DFT results

Within r²SCAN+rVV10, monoclinic Sc₂InSe₄ (scandium indium selenide) [C2/m] is found to have a density of 4.91 g/cm³, an energy above competing phases of 68 meV/atom and a cohesive energy of 4.66 eV/atom. Within GGA-PBEsol, hexagonal Hf₅NiSb₃ (hafnium nickel antimonide) [P6₃/mcm] is found to have a shear modulus of 69 GPa and a Young's modulus of 177 GPa. InTiS2 [R-3m] was studied in r²SCAN, where its formation energy equals -1.2 eV per atom. The (0001) surface of BaNiTeO6 [P312] (on: anion) was studied in r²SCAN+U, where its adsorption energy of CH3 on an anion equals -0.48 eV. Within r²SCAN+U, the (100) facet of orthorhombic CaMo₂O₄ (calcium molybdenum oxide) [Pnma] is found to have an adsorption energy of H on an anion of -0.37 eV. tetragonal CuAu₂AsS₄ [I4̄2m] was studied in HSE06, where its volume equals 21 Å³ per atom. monoclinic Na₃CaMnN₃ (sodium calcium manganese nitride) [C2/m] was studied in r²SCAN, where its shear modulus equals 14 GPa and its Young's modulus equals 37 GPa. a (100)-oriented monoclinic CuGe₂As₃ surface [Cc] was studied in r²SCAN+rVV10, where its surface energy equals 0.9 J/m². rhombohedral zinc germanate [R3̄] was studied in derived from a search for surface states (r²SCAN) (remark: may differ on a face or cut of like energy), where its share of the crystal's semilocal gap that the face keeps equals 72 %. Within band alignment (HSE06, as a correction to r²SCAN), the (001) surface of AcNbO4 [I41/a] is found to have a barrier for electrons from cubic SiC by HSE06 of 2.53 eV, a barrier for holes from cubic SiC by HSE06 of 1.29 eV and a limiting barrier from cubic SiC by HSE06 at the most stable face of 1.29 eV. Within r²SCAN, monoclinic Hf₄TiN₅ (hafnium titanium nitride) [C2/m] is found to have a volume of 11 Å³ per atom. The (1̄11) facet of triclinic Hf₃TiO₈ (hafnium titanium oxide) [P1̄] was studied in r²SCAN, where its surface energy equals 1.4 J/m². Within r²SCAN+rVV10, orthorhombic Y₄InSe₆ (yttrium indium selenide) [Cmcm] is found to have a bulk modulus of 50 GPa. KSbTe2 [R-3m] was studied in G0W0 with spin-orbit coupling, where its calculated band gap equals 1.2 eV. Within GGA-PBEsol, the (321) surface of V5Si3 [I4/mcm] is found to have a surface energy of 2.8 J/m². Within r²SCAN+rVV10, the (331) facet of cubic Lu₆Al₂C (lutetium aluminum carbide) [Fm3̄m] is found to have a work function of 3.7 eV. Within derived from HSE06, and from the study of doping limits (r²SCAN, against HSE06's band edges), trigonal yttrium oxyselenide [P3̄m1] is found to have a span between the two doping limits of 4.34 eV. hexagonal KPt₃Si (potassium platinum silicide) [P6/mmm] was studied in r²SCAN, where its shear modulus equals 17 GPa and its Young's modulus equals 48 GPa. ZnBeO2 [I-42d] was studied in r²SCAN, where its electronic permittivity by r2SCAN equals 3.57. SnSb2Te3 [P-3m1] was studied in r²SCAN+rVV10, where its shear modulus equals 8 GPa and its Young's modulus equals 22 GPa. triclinic Mn-Fe-Al compound Mn₄Fe₃Al₂ [P1̄] was studied in r²SCAN, where its largest atomic moment equals 3.46 μB, its magnetisation equals 2.05 T, its size of the spin polarisation at Fermi level equals 30 % and its lead of parallel spins over the best other order equals 6 meV per magnetic atom. monoclinic Ag₂SnTe₂S [Cc] was studied in HSE06, where its calculated least direct gap equals 0.59 eV and its calculated band gap with spin-orbit coupling equals 0.50 eV. Within r²SCAN, orthorhombic CeNiRu₂B₂ (cerium nickel ruthenium boride) [Cmmm] (remark: the magnetic order is undecided) is found to have a magnetic moment of 0.1 μB per atom. The (101) surface of Pd4Cu3Ge [I4/mmm] was studied in r²SCAN, where its surface energy equals 1.6 J/m². orthorhombic Sr₅W₃O₁₄ (strontium tungsten oxide) [Aea2] was studied in r²SCAN, where its volume equals 14 Å³ per atom. Within r²SCAN+rVV10, the (011) surface of Ba3LaS4 [P2/c] is found to have a work function of 1.4 eV. Within a search for surface states (r²SCAN+rVV10), tetragonal AgZn₂InTe₄ (silver zinc indium telluride) [I4̄2m] (remark: may differ on a face or cut of like energy) is found to have a calculated reach of empty surface states into the gap of 0.00 eV, a calculated reach of filled surface states into the gap of 0.05 eV and a calculated part of the gap that surface states fill of 0.05 eV. a (001)-oriented orthorhombic InAsO₃ surface [Pnma] was studied in r²SCAN+rVV10, where its semilocal ionisation energy equals 5.97 eV and its semilocal electron affinity equals 3.31 eV. rhombohedral Zn₃AlAsS₃ [R3m] was studied in HSE06, where its calculated band gap equals 2.2 eV. MoCrP2 [P63/mmc] was studied in r²SCAN, where its largest atomic moment equals 2.51 μB, its magnetisation equals 0.00 T, its size of the spin polarisation at Fermi level equals 0.00 % and its lead of parallel spins over the best other order equals -178 meV per magnetic atom. Within r²SCAN+rVV10, orthorhombic SrGa₂Te₂Se₂ [Cccm] is found to have a magnetic moment of 0.0 μB per atom. tetragonal Na₂InAlS₄ (sodium indium aluminum sulfide) [I4̄] was studied in HSE06+D3, where its magnetic moment equals 0.0 μB per atom.